| Compound | Symmetry | Case | Method | Remark | Result | measured |
|---|---|---|---|---|---|---|
| ordered Mg$_{0.25}$Cd$_{0.75}$O | Pm, no. 6 | - | WC | - | cell volume per atom 15 A^3/atom | - |
| LiPd$_2$Sn | Fm$\bar{3}$m, no. 225 | - | r2SCAN+rVV10 | doubtful: it includes the strain energy of another functional's geometry | ΔE$_f$ -0.7 eV/atom | - |
| YZrRu2Cu2 | P3m1 | - | PET-OMat-S (machine-learned potential) | - | G$_{Hill}$ 27.36 GPa; VRH Young's modulus 76.64 GPa; elastic stiffness c11 176.9 GPa; elastic stiffness c12 126.0 GPa; elastic stiffness c13 94.87 GPa; elastic stiffness c33 175.8 GPa | - |
| BiGeSb$_3$SnTe$_8$ | Pm, no. 6 | - | r2SCAN meta-GGA | - | average distance from Ge to its 6 nearest neighbors 3.030 Å; average distance from Sn to its 6 nearest neighbors 3.088 Å | - |
| Co$_8$FeS$_8$ | Fm$\bar{3}$m, no. 225 | - | r2SCAN meta-GGA | doubtful: it includes the strain energy of another functional's geometry | ΔE$_f$ -0.4 eV/atom | - |
| (0001) α-quartz silicon(IV) oxide surface | - | 7.4 Å film | PW91 | doubtful: it includes the strain energy of another functional's geometry | surface energy σ 2.2 J/m^2 | SiO2 (quartz, P3121): mean surface energy 0.78 J/m² (powder) |
| (110) CuSe$_2$Tl surface | I$\bar{4}$2d, no. 122 | 4.1 Å film | WC | - | VBM depth below vacuum 5.0 eV | - |
| chalcopyrite CuGaSe2 | I-42d | (110) surface, 9.9 Å film | r2SCAN meta-GGA | doubtful: it includes the strain energy of another functional's geometry | surface energy σ 0.4 J/m^2 | - |
| Pb$_4$S$_4$SeSn$_2$Te | C2, no. 5 | - | revPBE | doubtful: it includes the strain energy of another functional's geometry | ΔE$_f$ -0.4 eV/atom | - |
| (11$\bar{2}$0) CaGa$_2$Sb$_2$ surface | R$\bar{3}$m, no. 166 | 4.4 Å film | DFT (PBE) | - | VBM depth below vacuum 4.3 eV | - |
| ordered AlTe$_{0.5}$Se$_{0.5}$ | - | arsenic substitutional on tellurium (As$_\text{Te}$) (site 3 of 3) in a sheet, 11.1% As | DFT (PBEsol) | - | vertical distance between the top and bottom atoms 5.286 Å; doped-site bond distance d$_{avg}$, averaged over the 3 nearest neighbours 2.415 Å; ΔA$_{atom}$/A$_{atom}$ 0.078 % | - |
| (110) zinc-blende Si$_{0.5}$Ge$_{0.5}$ surface | - | 4.0 Å film, hydrogen-capped | DFT (PBE) | - | surface formation energy with respect to the bulk and H$_2$ molecules 0.197 J/m^2 | - |
| BeO$_2$Zn | P3m1, no. 156 | antimony substitutional on zinc (Sb$_\text{Zn}$) (site 1 of 3), 1 in 12 | DFT (PBE) | - | a-axis length 2.968 Å; lattice parameter c 15.32 Å; doped-site bond distance d$_{avg}$, averaged over the 4 nearest neighbours 2.161 Å; change in average atomic volume 1.270 % | - |
| Ta | Im-3m | (110) surface, 9.3 Å film | DFT (PBE) | - | electronic DOS in a window of about ±0.2 eV centered on the Fermi energy 1.276 states/eV per atom | - |
| PtSe$_4$Sn | P2/m, no. 10 | 2D sheet, 2 layers | r2SCAN+rVV10 | - | VBM depth below vacuum 5.8 eV | - |
| SSeW | - | neutral vacant sulfur site (Va$_\text{S}$) in a sheet, 36-atom cell, from the pure elements | DFT (PBEsol) | - | energy of formation 3.3 eV | - |
| (100) ordered GaP$_{0.5}$As$_{0.5}$ surface | C2/m, no. 12 | 13.1 Å film | DFT (PBE) | - | EA 4.4 eV | - |
| FeAl (iron monoaluminide) | - | slab cut parallel to the (110) plane, about 8 Å thick, with Ti for the outermost Al | DFT (PBEsol) | - | workfunction 4.9 eV | - |
| Mn$_2$As (dimanganese arsenide) | - | slab cut parallel to the (100) plane, about 7 Å thick | PW91 | - | net spin moment 1.7 μB per atom | - |
| (100) ordered Zr$_{0.5}$Hf$_{0.5}$O$_2$ surface | I$\bar{4}$m2, no. 119 | 4.0 Å film | HSE06 hybrid DFT | - | calculated min. direct gap 6.402 eV | - |
| ordered Ge$_{1.5}$Si$_{1.5}$N$_4$ | P$\bar{6}$, no. 174 | antimony substitutional on silicon (Sb$_\text{Si}$), 1 in 6 | r2SCAN+rVV10 | doubtful: it includes the strain energy of another functional's geometry | energy of substitution 6.6 eV | - |
| SiGe7 | P-43m | neutral Ge vacancy (next to 4 Ge), 32-atom cell | DFT (PBEsol) | - | average outward movement of the atoms coordinating the defect site -0.405 Å; largest displacement of a host atom 0.428 Å | - |
| L12 ScPd3 | Pm-3m | (111) surface, 9.1 Å film | WC | doubtful: it includes the strain energy of another functional's geometry | surface energy σ 1.8 J/m^2 | - |
| Al$_4$As$_2$GaP$_3$ | P1, no. 1 | - | DFT (PBEsol) | - | directionally averaged hole effective mass (harmonic mean) 0.277 m₀; ΔE$_{mix}$ vs. I$\bar{4}$ GaAl$_4$As$_5$ and I$\bar{4}$ GaAl$_4$P$_5$ 5.032 meV atom⁻¹ | - |
| CGe$_2$Si$_3$ | P3m1, no. 156 | neutral carbon antisite on the germanium site (C$_\text{Ge}$) (site 2 of 2), 24-atom cell | DFT (PBEsol) | - | average outward movement of the atoms coordinating the defect site -0.324 Å; largest displacement of a host atom 0.329 Å | - |
| (110) Ge$_4$TiV surface | F222, no. 22 | 8.6 Å film | DFT (PBEsol) | doubtful: it includes the strain energy of another functional's geometry | surface energy σ 1.7 J/m^2 | - |
| ordered Sb$_2$Se$_{1.5}$Te$_{1.5}$ | P$\bar{1}$, no. 2 | silicon substitutional on antimony (Si$_\text{Sb}$) (site 2 of 2), 1 in 12 | rev-vdW-DF2 | - | a-axis length 4.153 Å; b lattice parameter 7.174 Å; lattice parameter c 10.19 Å; doped-site bond distance d$_{avg}$, averaged over the 6 nearest neighbours 2.856 Å; change in average atomic volume -1.514 % | - |
| (100) Ba$_4$BiSb surface | I4mm, no. 107 | 8.0 Å film | DFT (PBE) | - | mean distance to the closest neighbouring atom 3.578 Å; film thickness (nucleus to nucleus) 6.790 Å; min. internuclear distance 3.379 Å | - |
| (100) AlAs$_2$Ga$_2$Sb surface | Imm2, no. 44 | 4.2 Å film | DFT (PBE) | - | VBM depth below vacuum 5.0 eV | - |
| Li2AuNiO4 | I-4m2 | (100) surface, 4.3 Å film | r2SCAN meta-GGA | - | workfunction 5.5 eV | - |
| SnGe4Se2Te3 | Cm | (010) surface, 8.2 Å film | DFT (PBEsol) | doubtful | calculated min. direct gap 0.627 eV | - |
| (010) Ge$_2$N$_2$O surface | Cmc2$_1$, no. 36 | 5.8 Å film | DFT (PBE) | - | EA 4.9 eV | - |